DFT results

crystal  symmetry  system  theory  remark  highest phonon wavenumber at q = 0 (without LO–TO splitting) [cm⁻¹]
strontium scandate (SrSc₂O₄)  Ama2, orthorhombic  -  SevenNet-l3i5+D3(BJ) (machine-learned potential)  without LO-TO splitting  715
Zn7S3Te4  R3m  -  SevenNet-0 (machine-learned potential)  without LO-TO splitting  281
Re5Ag3  Cmm2  -  PET-MAD-S 1.6 (machine-learned potential)  without LO-TO splitting  190
Hf₅IrGa₂  I4/mmm, tetragonal  -  HSE06 hybrid DFT  without LO-TO splitting  204
CaMnAu₂  Fm-3m, cubic  -  SevenNet-l3i5 (machine-learned potential)  without LO-TO splitting  192
Rh₇Zn  Fm-3m, cubic  -  GFN1-xTB (tight binding)  without LO-TO splitting  219
Al₃N₂As  R32, rhombohedral  -  rVV10  without LO-TO splitting  866
Sn2Cd2SeTe3  I4/mmm  -  PET-OMAD-S (machine-learned potential)  without LO-TO splitting  118
C3H5N5  P21/c  at 4 GPa  r2SCAN+D3(BJ)  without LO-TO splitting  3209
C₁₀H₂F₄O₂S  P-1, triclinic  -  HSE06+D3(BJ)  without LO-TO splitting  3290
C₇H₁₂Cl₆N₆O₆  C2, monoclinic  at p = 2 GPa  PET-OMat-S+D3(BJ) (machine-learned potential)  without LO-TO splitting  3660
Ti₂N₂S  Cmc2₁, orthorhombic  -  GGA-PBEsol  without LO-TO splitting  775
Co₂CuAl  P4/mmm, tetragonal  -  GGA-PBEsol  without LO-TO splitting  347
Ru₂PtNiAl₄  P4mm, tetragonal  -  GGA-PBEsol  without LO-TO splitting  384
Zr5Zn  P4/mmm  -  MACE-MPA-0 (machine-learned potential)  without LO-TO splitting  156
BaSr2Ti3O9  P-3m1  -  SevenNet-0 (machine-learned potential)  without LO-TO splitting  756